Compound	Space group	System	Theory	Remark	Substitution energy E_sub [eV]
MoRu	P-6m2	Cu substituting for Ru, 1 in 18	DFT (PBE)	-	0.48
Al2In3N6Sc	No. 157	Sn incorporated on the In sublattice (SnIn), on 1 of 9 sublattice sites	MACE-MPA-0 (machine-learned potential)	-	0.16
KLaF4	Pmn21	Ca substituting for K, 1 in 4	SevenNet-l3i5 (machine-learned potential)	-	-0.50
CoTe2	Pnnm	Ni substituting for Co, 1 in 8	DFT (r2SCAN)	-	-0.16
Ge2N4Si	No. 6	Al incorporated on the Ge sublattice (AlGe) (site 2 of 4), on 1 of 8 sublattice sites	r2SCAN+rVV10	doubtful: it includes the strain energy of another functional's geometry	-1.29
Bi2S3Sb2Se3	No. 8	Cl incorporated on the Se sublattice (ClSe) (site 1 of 3), on 1 of 9 sublattice sites	PET-OMAD-S+D3(BJ) (machine-learned potential)	-	-0.50
InSc2N3	Amm2	Pb substituting for In (site 1 of 2), 1 in 4	WC	doubtful: it includes the strain energy of another functional's geometry	2.37
BGaP2	No. 156	Si incorporated on the Ga sublattice (SiGa), on 1 of 9 sublattice sites	DFT (LDA)	doubtful: it includes the strain energy of another functional's geometry	0.62
Ga4In3P7	No. 1	Al incorporated on the In sublattice (AlIn) (site 2 of 3), on 1 of 6 sublattice sites	DFT (PBEsol)	-	-0.78
S4SnZr	No. 164	vanadium incorporated on the Zr sublattice, on 1 of 4 sublattice sites	MACE-MPA-0+D3(BJ) (machine-learned potential)	-	2.81
C2NbSi	No. 156	W incorporated on the Nb sublattice (WNb) (site 1 of 2), on 1 of 8 sublattice sites	AM05	doubtful: it includes the strain energy of another functional's geometry	0.60
BNS2Ti4	No. 164	C incorporated on the N sublattice (CN), on 1 of 4 sublattice sites	DFT (PBE)	doubtful: it includes the strain energy of another functional's geometry	1.25
Al2GaN4Sc	No. 6	O incorporated on the N sublattice (ON) (next to 3 Al and 1 Sc), +3% biaxial strain in the (010) plane ({11-20} of the parent hexagonal lattice), 1 in 16 substituted	DFT (PBEsol)	-	-0.83
zinc tin trioxide	No. 12	Bi incorporated on the Sn sublattice (BiSn), on 1 of 6 sublattice sites	DFT (PBEsol)	-	2.53
HfO8Ti3	No. 21	vanadium incorporated on the Ti sublattice (site 1 of 2), on 1 of 9 sublattice sites	DFT (PBE)	doubtful: it includes the strain energy of another functional's geometry	2.49
GaN5Sc4	No. 166	In incorporated on the Ga sublattice (InGa), on 1 of 4 sublattice sites	DFT (LDA)	doubtful: it includes the strain energy of another functional's geometry	0.99